DFT results

triclinic CaGe₂O₅, Na_{Ge} center (site 1 of 3), 1/8 substitution
functional: PBEsol
substitution energy: 6.91 eV

Zr₆N₆TeS₂ in P3̄1m, no. 162
functional: HISS
hole mass (harmonic mean over directions): 0.497 m_e
energy of mixing from Zr2N2Te and Zr2N2S in the P-3m1 structure: 43.53 meV/atom

Pd₂AuTe₆ in P3̄1m, no. 162, V_{Te}⁰ center, 27 atoms per supercell, pure elements as reference
functional: PET-OMAD-S (machine-learned potential)
defect formation energy: 1.27 eV

PbSn₅Se₅S in Cm, no. 8
functional: PET-MAD-S 1.6 (machine-learned potential)
remark: doubtful: the cell and its end members may not have kept one structure
energy of mixing from PbSn5Se6 and PbSn5S6 in the C2/m structure: -0.420 meV/atom

In2B2PAs3 in P-4m2
functional: LDA
density of states within about 0.4 eV of the Fermi level: 0.085 states/eV per atom

Sc2Ag2SnS6 in C2/m, neutral S-on-Ag antisite, 33-atom cell, from the pure elements
functional: MS1
remark: doubtful: it includes the strain energy of another functional's geometry
defect formation energy: 1.67 eV

TiTa in Cmmm, no. 65
functional: HSE06
computed band gap: 0.00 eV

IrF₄ (100) surface in Fdd2, no. 43, slab thickness = 7.0 Å
functional: HISS
ionization potential: 7.74 eV

In7GaP3As5 in P1, neutral As-on-In antisite (site 6 of 7), 32-atom cell
functional: HSE06
computed widest gap near the Fermi level: 0.254 eV
computed gap between filled and empty levels: 0.254 eV

Mg₆SSe₅ (010) surface in C2/m, no. 12, slab thickness = 17.2 Å
functional: optB86b-vdW
remark: doubtful: it includes the strain energy of another functional's geometry
surface energy: 0.91 J/m²

Hg3S2Se in P3m1, (11-20) surface, 8.4 Å film
functional: r2SCAN+D4
remark: doubtful: the cells may differ in a second way, such as a distortion that only some of them made, so their differences needn't come from the stated change
surface energy: 0.27 J/m²

InGaSe₃ in P2₁/m, no. 11, free-standing 2D crystal, thickness of 3 layers
functional: rVV10
cleavage energy: 0.08 J/m²

Hf₃In₄ (110) surface in P4/mbm, no. 127, slab thickness = 14.3 Å
functional: PBEsol
density of states within about 0.2 eV of the Fermi level: 0.812 states/eV per atom

Zr₂ZnC (001) surface in Cmcm, no. 63, slab thickness = 9.1 Å
functional: BEEF-vdW
work function: 4.00 eV

CdZn₅S₅Se in Cm, no. 8, V_{Zn}⁰ center (site 4 of 5), 36 atoms per supercell, pure elements as reference
functional: r²SCAN
defect formation energy: 4.52 eV

HfGe₆C₇ in Imm2, no. 44
functional: GFN1-xTB (tight binding)
remark: doubtful
mean electron mass: 3.49 electron masses

Zr₂PtSi₂ in P4/mbm, no. 127
functional: HSE06
remark: doubtful: it includes the strain energy of another functional's geometry
energy of formation: -1.16 eV per atom

SrCu2O4 in I41/a, Ni substituting for Cu, 1 in 8
functional: DD-RSH-CAM
computed widest gap near the Fermi level: 1.512 eV
computed gap between filled and empty levels: 1.512 eV
net spin moment of the cell: 1 μB
largest spin moment on one atom: 1.156 μB

YAu2Al3 in P6/mmm, neutral Au interstitial, 54-atom cell, from the pure elements
functional: vdW-DF2
remark: doubtful: it includes the strain energy of another functional's geometry
defect formation energy: 0.05 eV

Mg₂Ag₂In, slab model of the (100) surface, thickness t ≈ 8 Å (ordered-cell indices), Cu substitution at the outermost Ag sites
functional: HSE06
computed band gap: 0.00 eV

Rh2Ge, (100) film, about 11 Å thick, with Co for the outermost Rh
functional: PBEsol
work function: 4.48 eV

Be₃ZnTe₄ in P4̄3m, no. 215, Ga_{Be} center, 1/12 substitution
functional: r2SCAN+D3(BJ)
net spin moment of the cell: 1 μB
largest spin moment on one atom: 0.238 μB

PtAu₃ (112̄0) surface in R3̄m, no. 166, slab thickness = 8.5 Å
functional: PBEsol
remark: doubtful
density of states within about 0.2 eV of the Fermi level: 0.497 states/eV per atom

Cs₂UBr₆ in Fm3̄m, no. 225, Gd_{U} center, 1/4 substitution
functional: r²SCAN
net spin moment of the cell: 12 μB
largest spin moment on one atom: 6.760 μB